DFT results

r²SCAN+rVV10//rev-vdW-DF2 predicts that the reaction CCHCHCHCCHCHC* → CHCHCHC* + CCHCHC* on Rh(111) precovered with 3.0 I per nm² (1.01 nm² cell) (remark: not checked against measurements; the slab's lower magnetic state isn't used) has a reaction energy (each species adsorbed separately) of -0.28 eV.

r2SCAN gives a complex of Ga-site Li and O-site N in beta-Ga2O3 (C2/m, #12) (charge 0, at a 6-fold site of Ga and a 3-fold site of O, C1 symmetry, local vibrational mode: the only one, mainly a stretch of O-N) (remark: its lab check passed, but had no case like this) an isotope shift of the harmonic wavenumber (¹⁵N in place of ¹⁴N at the defect's N) of -20.0 cm-1 and an isotope shift of the harmonic wavenumber (¹⁸O in place of ¹⁶O at an O 1.37 Å from the defect's N) of -25.3 cm-1.

DD-RSH-CAM predicts that O-site S in B-Nb2O5 (on the 8f site with 2 Nb neighbours at a mean 1.94 Å) has a transition level above valence band (+4/0) of 3.40 eV and a transition level below conduction band (+4/0) of 1.57 eV.

BEEF-vdW on rescaled rev-vdW-DF2 geometries gives Ti in place of one Si atom 2.6 Å below the Si/Ti-terminated Ti5Si3(0001) surface (remark: the same calculation in rev-vdW-DF2 missed its lab check on pure metals) a substitution energy (Ti taken from solid Ti, Si returned to solid Si) of 2.71 eV and a segregation energy (from the like site 5.1 Å deep, negative if this site is favored) of -0.32 eV.

r²SCAN-D4/SMD//B3LYP-D4 predicts that Si–H scission in Si native oxide by HF(aq) (cluster model: Si(OSiH3)3-H) (3 further explicit waters, etchant at 1 mol/L, associative path) (remark: this method missed its lab check) has a Gibbs energy of the reactant complex relative to the separated reactants (25 °C) of 33.5 kJ/mol, a Gibbs energy of the first transition state relative to the separated reactants (Si-F forms and H transfer, 25 °C) of 54.4 kJ/mol, a Gibbs energy of the intermediate relative to the separated reactants (adduct, 25 °C) of 46.1 kJ/mol, a Gibbs energy of the second transition state relative to the separated reactants (Si-H breaks and 2 H transfers, 25 °C) of 64.1 kJ/mol and a Gibbs energy of the product complex relative to the separated reactants (25 °C) of -70.7 kJ/mol.

RPBE//rev-vdW-DF2 predicts that WBr3 adsorbed on the Si-terminated (112) surface of tetragonal WSi2 (remark: the same calculation in rev-vdW-DF2 missed its lab check) has an adsorption energy (negative if bound) of -4.14 eV and a formation energy (against W(s), HBr(g) and H2(g)) of -2.81 eV.

HSE06 on r²SCAN geometries predicts that an In atom (neighbours O at 2.00, 2.08, 2.23, 2.24 and 2.25 Å; nearest metal Zn at 3.13 Å; 2.74 Å from the defect) at interstitial H (charge 0; as H on metal; nearest metals Zn at 1.7 Å, Zn at 1.9 Å, In at 2.7 Å, Ga at 3.1 Å and In at 3.3 Å) in amorphous indium gallium zinc oxide with an atomic ratio of In:Ga:Zn = 3:1:2 (remark: a learned potential made the glass; the structure isn't a minimum in HSE06; this form is never the stable one in HSE06) has a net s spin on the atom (in its PAW sphere) of -0.002 electrons, a net p spin on the atom (in its PAW sphere) of -0.002 electrons and a net d spin on the atom (in its PAW sphere) of 0.000 electrons.

LAK on r²SCAN geometries predicts that an O atom (bonded to 2 In and 1 Ga at 1.83 to 2.18 Å) in amorphous ternary oxide containing indium and gallium in a mole ratio of 2 to 1 (defect-free, quenched sample 1) (remark: such values missed their lab check; a learned potential made the glass) has a quadrupole coupling C_Q of ¹⁷O of 5.42 MHz.

r²SCAN on r²SCAN+rVV10 geometries predicts that intact adsorbed SiMe3(NMe2) on clean, distorted cubic TaN(100) surface (coverage 0.65 per nm²) (remark: the thin slab distorts; the surface is metastable, as it has a lower form; at best metastable, as a reacted form is lower) has a work function with the adsorbate of 2.43 eV.

DD-RSH-CAM predicts that interstitial Co in wurtzite GaN (P63mc) has a distance from the Co atom to its nearest neighbour, N (charge +2) of 2.03 Å and a distance from the Co atom to its nearest neighbour, N (charge +1) of 2.13 Å.

rev-vdW-DF2 gives a parallel bilayer of WS2 sliding from AbA BcB to AbA CaC stacking (under a vertical pressure of 2 GPa, sites lettered from the bottom, anions in capitals) (remark: not checked against measurements; sensitive to the choice of valence shells) an energy of a shear domain wall (Frenkel-Kontorova model) of 1.312 eV/nm, an energy of a tensile domain wall (Frenkel-Kontorova model) of 2.084 eV/nm and a width of a tensile domain wall (Frenkel-Kontorova model) of 5.03 nm.

r²SCAN+rVV10//rev-vdW-DF2 gives the decomposition of surface-bound RuF2 to surface-bound RuF and fluorine adatom on Ru(0001) (remark: the same calculation in rev-vdW-DF2 missed its lab check) an activation barrier from the adsorbed reactant of 0.18 eV.

LAK + Landauer transport gives Cl substituting for Co at the Σ9 (221)[1-10] symmetric tilt grain boundary in fluorite CoSi2 (2.36 solute atoms per nm²) (remark: the same calculation in r2SCAN missed its lab check on pure metals' clean boundaries; the solute changed the boundary's structure; may not be converged) a specific resistance added to the clean boundary's of 1.68 fΩ m², a specific resistance of 3.73 fΩ m², a mean electron reflection probability of 75.1 % and a Landauer conductance per area of 0.2010 ×10¹⁵ S/m².

a collision-limit estimate on PBE0-D3(BJ) gives the gas-phase reaction Zn(vinyl)Cl → ZnCl + vinyl (remark: not checked against measurements) a log10 of an upper bound on the high-pressure rate constant in s⁻¹ (200 °C) of -17.8, a log10 of an upper bound on the high-pressure rate constant in s⁻¹ (300 °C) of -11.5 and a log10 of an upper bound on the high-pressure rate constant in s⁻¹ (400 °C) of -7.1.

PBEsol on rescaled r²SCAN geometries gives the Ti_Mo + H_i defect complex in Mo (Im-3m, #229) (108-site supercell, 3.61 Å apart, sharing 1 host neighbour, H beside 4 Mo) (remark: not checked against measurements) a binding energy (positive if they attract) of 0.030 eV.

RPBE//r²SCAN+rVV10 gives the reaction Al* + 3 F* + pyridine(g) → Al vacancy + AlF3(py)(g) (py = pyridine) at a top Al atom (originally bonded to 5 F) on alpha-AlF3(11-20) (1.39 nm² cell) (remark: not checked against measurements) an overall reaction energy per atom removed of 0.70 eV.

r²SCAN+rVV10 gives pseudomorphic osmium on zinc (0001) (remark: this method missed its lab check on wetting) an energy per atom to add monolayer 1 from the unstrained bulk metal (negative if it wets) of 1.45 eV, an energy per atom to add monolayer 2 from the unstrained bulk metal of 0.28 eV, an energy per atom to add monolayer 3 from the unstrained bulk metal of 0.13 eV, a change in surface energy from the first monolayer, against the bulk metal of 3.99 J/m², a binding energy per atom of the first monolayer against free atoms (positive if bound) of 7.11 eV and an energy per atom to bury the first monolayer under the substrate's top layer of -0.65 eV.

LAK on r²SCAN geometries predicts that an In atom (bonded to 6 O at 2.15 to 2.26 Å) in amorphous ternary oxide containing indium and zinc in a mole ratio of 1 to 1 (defect-free, quenched sample 1) (remark: such values missed their lab check, which had only other elements; a learned potential made the glass) has a quadrupole coupling C_Q of ¹¹⁵In of -156 MHz.

r2SCAN predicts that an ordered alloy with B substituting for 1 of 8 Ga atoms in GaAs (F-43m, #216) (neutral Ga7BAs8 cell of symmetry F-43m, in shear on (111) along [11-2], other stresses relaxed) has a true shear stress (at 42% shear strain) of 6.32 GPa.

HSE06 gives N on O's site in cubic Sc2O3 (Ia-3) (in its lowest form at each charge) (remark: the supercell may bias an open shell's anisotropy; not checked against measurements) a slope of the formation energy with tensile biaxial strain in the (001) plane (charge 0, minimum over orientations) of -45 meV/%, a slope of the formation energy with tensile biaxial strain in the (001) plane (charge 0, maximum over orientations) of -6 meV/%, a slope of the formation energy with tensile strain under uniaxial stress along [110] (charge 0, minimum over orientations) of -27 meV/% and a slope of the formation energy with tensile strain under uniaxial stress along [110] (charge 0, maximum over orientations) of 0 meV/%.

r²SCAN+rVV10 predicts that the reaction Cl* + H* → HCl(g) (recombinative desorption) at neighbouring atoms of two dimers in one row (Si-Cl and Si-H) on otherwise clean Si(001)-2×1 with one C atom substituted at the nearest equivalent top-layer site that is not bonded to the site (2.36 nm² cell) (remark: not checked against measurements; a state with two lone dangling bonds may have a lower, spin-polarized form) has a reaction energy (to the separated products) of 2.83 eV.

rev-vdW-DF2 predicts that adsorbed SiCl3CH2CHCH2 on the Ni-terminated (100) surface of δ-Ni2Si (axis convention b < a < c) (remark: this method missed its lab check) has an adsorption energy (negative if bound) of -1.75 eV and a formation energy (against CH4(g), SiH4(g), HCl(g) and H2(g)) of -1.32 eV.

HSE06 gives a complex of a Hf vacancy defect and an interstitial H atom in zircon-type HfSiO4 (charge 0, spin 1/2, about C1 symmetry) (remark: this charge is never the stable one) a net spin on all the H atoms of 0.00 electrons, a net spin on all the Hf atoms of -0.01 electrons, a net spin on all the O atoms of 1.01 electrons and a net spin on all the Si atoms of -0.01 electrons.

PBEsol gives (Sr, Ti)-codoped w-GaN with Sr on 8.33% and Ti on 8.33% of cation sites (stress-free, one quasi-random Ga40Sr4Ti4N48 cell, single domain) (remark: not checked against measurements) a piezoelectric constant e33 of 0.84 C/m², a piezoelectric constant e31 of -0.34 C/m², a piezoelectric constant e15 of -0.30 C/m² and a piezoelectric constant e31,f of a clamped film of -0.63 C/m².